| compound | symmetry | method | result |
|---|---|---|---|
| MgPt2Ag | P4/mmm | r2SCAN | interband ε2 (0.5 eV) 32; interband ε2 (0.75 eV) 33; interband ε2 (1 eV) 27; interband ε2 (1.25 eV) 23; interband ε2 (1.5 eV) 16; interband ε2 (2 eV) 15 |
| AsNdORu | No. 129 | r2SCAN | interband ε2 (3 eV) 10; interband ε2 (5 eV) 5.6 |
| GaP₂Pd₇ | No. 139 | r2SCAN | interband ε2 (3 eV) 11; interband ε2 (5 eV) 7.1 |
| Cu₂PtSn₈ | No. 12 | r2SCAN | interband ε2 (3 eV) 13; interband ε2 (5 eV) 5.5 |
| FeMo₂Ni | No. 123 | r2SCAN | interband ε2 (3 eV) 24; interband ε2 (5 eV) 11 |
| SrAgIn2 | R-3m | r2SCAN | interband ε2 (3 eV) 15; interband ε2 (5 eV) 4.5 |
| YRhGe2 | R-3m | r2SCAN | interband ε2 (3 eV) 9.7; interband ε2 (5 eV) 11 |
| Pt2TiGa | Pmmn | r2SCAN | interband ε2 (3 eV) 20; interband ε2 (5 eV) 10 |
| Ga₅La₅Rh₂ | No. 12 | r2SCAN | interband ε2 (0.5 eV) 75; interband ε2 (0.75 eV) 50; interband ε2 (1 eV) 42; interband ε2 (1.25 eV) 33; interband ε2 (1.5 eV) 24; interband ε2 (2 eV) 17 |
| Ba₂HfS₆Ta | No. 166 | r2SCAN | interband ε2 (3 eV) 6.5; interband ε2 (5 eV) 5.9 |
| La₃NiZn | No. 12 | r2SCAN | interband ε2 (0.5 eV) 87; interband ε2 (0.75 eV) 58; interband ε2 (1 eV) 45; interband ε2 (1.25 eV) 42; interband ε2 (1.5 eV) 35; interband ε2 (2 eV) 25 |
| AuCaPdY | No. 38 | r2SCAN | interband ε2 (3 eV) 7.7; interband ε2 (5 eV) 5.5 |
| AcAsO | No. 63 | r2SCAN | interband ε2 (3 eV) 3.5; interband ε2 (5 eV) 8.0 |
| Au₂Er₂In | No. 127 | r2SCAN | interband ε2 (0.5 eV) 56; interband ε2 (0.75 eV) 52; interband ε2 (1 eV) 41; interband ε2 (1.25 eV) 31; interband ε2 (1.5 eV) 23; interband ε2 (2 eV) 14 |
| In₄La₃Sr | No. 123 | r2SCAN | interband ε2 (3 eV) 7.8; interband ε2 (5 eV) 4.6 |
| CuGa₆Ru₅ | No. 71 | r2SCAN | interband ε2 (3 eV) 12; interband ε2 (5 eV) 6.8 |